Simulation summary

Q: What does ωB97X-D3(BJ) give for gaseous InMe3(NHMe2)⁺ (doublet, cation of: (dimethylamine)trimethylindium)?
A: The ZPE is 5.468 eV.

Q: What does ωB97X-D3(BJ) give for gaseous Rh(NMe2)⁺ (quartet, cation of: (dimethylamido)rhodium) (remark: a ground state's spin is unsure)?
A: The ZPE is 2.194 eV.

Q: What does ωB97X-D3(BJ) give for gaseous SbMe2(NCO)⁻ (doublet, anion of: (isocyanato)dimethylantimony)?
A: The ZPE is 2.290 eV.

Q: What does ωB97X-D3(BJ) give for gaseous SiHClI (name: chloroiodosilyl radical)?
A: The ZPE is 0.289 eV.

Task: estimate the ωB97X-D3(BJ) result for gaseous CuF⁻ (doublet, anion of: copper monofluoride).
Answer: ZPE 0.028 eV and harmonic wavenumber (ωe) 445 1/cm

Q: What does ωB97X-D3(BJ) give for gaseous tBuCOOH⁺ (doublet, cation of: pivalic acid)?
A: The ZPE is 3.919 eV.

Task: estimate the ωB97X-D3(BJ) result for gaseous ScCl3(SMe2)⁺ (doublet, cation of: trichloro(dimethyl sulfide)scandium).
Answer: ZPE 2.208 eV

Task: estimate the ωB97X-D3(BJ) result for gaseous InMe2(NHtBu)⁻ (doublet, anion of: (tert-butylamido)dimethylindium).
Answer: ZPE 5.616 eV

Q: What does ωB97X-D3(BJ) give for gaseous VS⁺ (triplet, cation of: vanadium monosulfide)?
A: The ZPE is 0.035 eV and the harmonic wavenumber (ωe) is 561 1/cm.

Task: estimate the ωB97X-D3(BJ) result for gaseous SnClI2⁺ (singlet, cation of: chlorodiiodotin).
Answer: ZPE 0.073 eV

Task: estimate the ωB97X-D3(BJ) result for gaseous SO2H2 (name: dihydridodioxosulfur).
Answer: ZPE 0.793 eV, lowest harmonic vibrational frequency 509 1/cm and highest vibrational frequency in the harmonic approximation 2583 1/cm

Q: What does ωB97X-D3(BJ) give for gaseous Mn(CO)⁻ (quintet, anion of: carbonylmanganese)?
A: The ZPE is 0.159 eV.

Task: estimate the ωB97X-D3(BJ) result for gaseous ScMe2⁻ (singlet, anion of: dimethylscandium).
Answer: ZPE 1.771 eV

Task: estimate the ωB97X-D3(BJ) result for gaseous AlF(OH)2⁺ (doublet, cation of: fluorodihydroxoaluminium).
Answer: ZPE 0.775 eV, lowest harmonic vibrational frequency 166 1/cm and highest vibrational frequency in the harmonic approximation 3800 1/cm

Task: estimate the ωB97X-D3(BJ) result for gaseous ZnMe(OtBu) (name: (tert-butoxo)(methyl)zinc).
Answer: ZPE 4.399 eV

Q: What does ωB97X-D3(BJ) give for gaseous GeCl3(NEt2)⁺ (doublet, cation of: trichloro(diethylamino)germane) (remark: the ion is at best metastable)?
A: The ZPE is 3.932 eV.

Task: estimate the ωB97X-D3(BJ) result for gaseous RhO3⁻ (triplet, anion of: rhodium trioxide).
Answer: ZPE 0.213 eV

Q: What does ωB97X-D3(BJ) give for gaseous SiH2(PMe3)⁻ (doublet, in loosely held pieces, anion of: dihydrido(trimethylphosphine)silicon) (remark: the ion is at best metastable)?
A: The ZPE is 3.417 eV.

Q: What does ωB97X-D3(BJ) give for gaseous RhO3⁺ (triplet, cation of: rhodium trioxide) (remark: a ground state's spin is unsure)?
A: The ZPE is 0.178 eV.

Q: What does ωB97X-D3(BJ) give for gaseous NI3 (name: nitrogen triiodide)?
A: The ZPE is 0.129 eV.

Task: estimate the ωB97X-D3(BJ) result for gaseous GaFI2 (name: fluorodiiodogallium).
Answer: ZPE 0.098 eV

Q: What does ωB97X-D3(BJ) give for gaseous GeCl3(NC4H8)⁻ (doublet, anion of: trichloro(pyrrolidino)germane)?
A: The ZPE is 3.350 eV.

Task: estimate the ωB97X-D3(BJ) result for gaseous MoO2Cl(NMe2)⁺ (doublet, cation of: chloro(dimethylamido)dioxomolybdenum).
Answer: ZPE 2.419 eV

Task: estimate the ωB97X-D3(BJ) result for gaseous WF5(OiPr) (name: pentafluoro(isopropoxo)tungsten).
Answer: ZPE 3.034 eV